Simulation summary

rearranged fluorinated monoclinic HfO2(-111) with surface F, after 2-for-1 replacement of oxygen by fluorine (1.5 O replaced per nm²), in-plane supercell area: 1.31 nm2; HSE06//r2SCAN+rVV10 (remark: a rebuilt layer, which a real surface needn't reach); highest occupied level of the slab's upper half (relative to vacuum) -11.10 eV; lowest unoccupied level of the slab's upper half (relative to vacuum) -4.30 eV